Simulation summary

Y3Mg5 (space group Cmmm), substitutional Li impurity at the Mg site (site 3 of 3), on 1 of 20 sublattice sites by r2SCAN+SOC (remark: doubtful: it includes the strain energy of another functional's geometry) => substitution energy 0.43 eV
Ag6Cu (space group R-3m), (11-20) surface, 5.7 Å film by GGA-PBEsol => surface energy σ 1.23 J/m^2